Within r²SCAN+rVV10, Va_S (q = 0) (next to 3 Nb) in PtNb2S4Se2 [C2/m, No. 12] (27-atom simulation cell) is found to have a mean density of states in a window of roughly ±0.4 eV centred on E_F of 0.259 states/eV per atom.
The (100) surface of Sr2Mn3As2O2 [I4/mmm] (5.8 Å film) was studied in hybrid DFT (HSE06) (remark: doubtful: it includes the strain energy of another functional's geometry), where its surface energy per unit area equals 0.98 J/m2.
Y4Co2Pd [C2/m, No. 12] was studied in DFT (r2SCAN), where its mean density of states in a window of roughly ±0.4 eV centred on E_F equals 0.559 states/eV per atom.
InGaAl4SbAs5 [Cm, No. 8] was studied in DFT (r2SCAN), where its average volume per atom equals 24.8 Å³/atom.
Within HSEsol, a neutral Sn interstitial in SiSn [P2/m] (24-atom cell) is found to have a mean density of states in a window of roughly ±0.4 eV centred on E_F of 0.292 states/eV per atom.
Pt_In (q = 0) in SrPtAuIn [R3m, No. 160] (32-atom simulation cell, with respect to the elemental phases) was studied in PET-OMat-S (machine-learned potential), where its formation energy E_f equals 0.37 eV.
Mg14CrGa [P-6m2] was studied in DFT-PBEsol, where its cell length a equals 6.262 Å and its c equals 9.988 Å.
Within DFT (r2SCAN), HfZrGe2O8 [P-1, No. 2] is found to have a formation enthalpy of -2.76 eV atom⁻¹.
Within PET-MAD-S 1.6 (machine-learned potential), Se_P in Ca5SbP2 [Fmmm, No. 69] (site fraction 1/8) is found to have a ΔE_sub of -1.06 eV.
Ti8AgPdZn2 [I4/mmm] was studied in optB88-vdW (remark: doubtful: it includes the strain energy of another functional's geometry), where its formation enthalpy equals -0.21 eV atom⁻¹.
Within DFT (r2SCAN), Pd2AgSb(110) [Fm-3m, No. 225] (11.4 Å thin film) is found to have a mean density of states in a window of roughly ±0.2 eV centred on E_F of 0.496 states/eV per atom.
Va_Mo (q = 0) (next to 8 Mo) in WMo8 [I4/mmm, No. 139] (27-atom simulation cell) was studied in HSE12s (remark: doubtful), where its mean density of states in a window of roughly ±0.4 eV centred on E_F equals 0.518 states/eV per atom.
HfRuSi(010) [Pnma, No. 62] (6.1 Å thin film) was studied in HSEsol, where its electron work function equals 4.54 eV.
Within DFT-PBEsol, Y6Ag4AlGa [C2/m] is found to have a K_0 of 74 GPa.
Within PET-OMat-S (machine-learned potential), CoRu5Ni6Cu3 [P31m] is found to have an average volume per atom of 12.1 Å³/atom.
Within hybrid DFT (HSE06), Sc4InBiN2(11-20) [P-6m2, No. 187] (6.6 Å thin film) is found to have an electron work function of 3.39 eV.
Va_Ca (q = 0) (20-fold site) in Ca3Ag2Al7 [R-3m, No. 166] (48-atom simulation cell) was studied in DFT-PBEsol, where its mean density of states in a window of roughly ±0.4 eV centred on E_F equals 0.408 states/eV per atom.
Within PBEsol+D3(BJ), Li9Sb2As [Immm, No. 71] is found to have a formation enthalpy of -0.72 eV atom⁻¹.
The (11-20) surface of SrPbSe2 [R-3m] (8.7 Å film) was studied in MS0, where its computed E_g equals 2.10 eV.
Within hybrid DFT (HSE06), Ni substituting for Zn (next to 4 Ir and 4 Zn) in TaIrZn2 [F-43m] (1 in 16) (remark: doubtful: it includes the strain energy of another functional's geometry) is found to have a ΔE_sub of 1.26 eV.
Within r²SCAN+rVV10, Mg2AgGaSe4 [I-42m, No. 121] (remark: doubtful) is found to have a hole effective mass m_h* harmonically averaged over directions of 0.569 m0.
Zr2Ti2N3 [C2/m, No. 12] was studied in PBEsol+DMFT, where its maximum PM-phase persistent d-shell moment equals 0.080 μB, its max. d-shell μ_inst equals 1.481 μB and its quasiparticle mass enhancement equals 1.094.
A neutral F interstitial in K2IrF6 [P-3m1] (27-atom cell, from the pure elements) was studied in DFT (LDA) (remark: doubtful: it includes the strain energy of another functional's geometry), where its formation energy E_f equals -1.17 eV.
Va_Hg (q = 0) (site 2 of 2) in Hg3ZrSe2Cl6 [P2_1/c, No. 14] (24-atom simulation cell) was studied in DFT (LDA) (remark: doubtful), where its computed largest energy gap near the Fermi level equals 1.742 eV.
K_i (q = 0) in K2Na2SSe [P4mm, No. 99] (24-atom simulation cell) was studied in hybrid DFT (HSE06), where its computed largest energy gap near the Fermi level equals 3.041 eV and its computed HOMO-LUMO gap equals 0.000 eV.
Within optB86b-vdW, MgRuO4 [Pnc2, No. 30] is found to have a mean density of states in a window of roughly ±0.4 eV centred on E_F of 0.645 states/eV per atom.
Zn_As in KNa2AsI6 [R3, No. 146] (site fraction 1/4) was studied in DFT-PBEsol, where its net spin magnetization integrated over the cell equals 1 μB and its maximum site-projected spin moment equals 0.094 μB.
Va_Pt (q = 0) in ZrMnPt2 [P4/mmm, No. 123] (32-atom simulation cell, with respect to the elemental phases) was studied in MACE-MPA-0 (machine-learned potential), where its formation energy E_f equals 2.70 eV.
Within r²SCAN+SOC, Va_Cr (q = 0) (14-fold site) in Ta13Cr3 [Amm2, No. 38] (32-atom simulation cell) is found to have a mean density of states in a window of roughly ±0.4 eV centred on E_F of 1.134 states/eV per atom.
Within r²SCAN+rVV10, Bi_Ge (site 4 of 5) in SnGe5 [P6_3mc, No. 186] (site fraction 1/40) is found to have a computed HOMO-LUMO gap of 0.000 eV.
YCu2Zn [Pnma] was studied in DFT-PBEsol, where its formation enthalpy equals -0.28 eV atom⁻¹.
Cs2NpBr6(111) [Fm-3m, No. 225] (6.3 Å thin film) was studied in DFT-PBEsol (remark: doubtful: the run may have ended in a false, metastable or unconverged electronic or spin state), where its surface energy per unit area equals 0.04 J/m2.